formula & case & functional & remark & C_Q (e²qQ/h) of ¹¹⁵In [MHz] & quadrupolar asymmetry \\
\hline
InGaZnO4 in a low-density amorphous state at 4.75 g/cm³ & In atom (bonded to 5 O at 2.08 to 2.26 Å), defect-free, quenched sample 7 & r²SCAN & such values missed their lab check, which had only other elements; a learned potential made the glass & 216 & 0.73 \\